Computed values

a photodiode's simulation (drift-diffusion, with HSE06's gap and AMSET on r2SCAN's bands) gives As2S2O9 (P21/c, monoclinic) a product of 3 dB bandwidth and QE of 0.00 GHz and a quantum efficiency at a wavelength of 248 nm of 0.00 %.

r²SCAN predicts that CdPd5As (P4/mmm, tetragonal) has a minimum over directions of the phonon-limited resistivity ρ at 300 K (r2SCAN, with SOC correction if any) of 7.79 μΩ-cm.

r²SCAN predicts that Sc2ReSi2 (P4/mbm) has an atomic volume of 16.5 Å³ per atom.

PBEsol gives ordered Hf0.8Zr0.2N (I4/m, tetragonal) a shear modulus G of 165 GPa and a Young's modulus of 413 GPa.

r²SCAN gives the (111) surface of Fe4Zn9 (I-43m) a surface energy σ of 1.55 J/m^2.

r²SCAN gives HgAg2GeTeSe3 (Cm, monoclinic) a r2SCAN λ_ep at a hole doping of 0.1 h⁺/atom of 0.38, an ω_log (r2SCAN, 0.1 holes/atom) of 5.1 meV, an anisotropic T_c at a doping of 0.1 holes per atom (r2SCAN) of 0.2 K and a r2SCAN-calculated critical temperature for superconductivity at a hole doping level of 0.1 per atom of 0.1 K.

r²SCAN gives Fe6ZrGe4 (R-3m, rhombohedral) a K_0 of 148 GPa.

HSEsol gives Bi2Ge2Se5 (P-3m1, trigonal) an atomic volume of 25.4 Å³ per atom.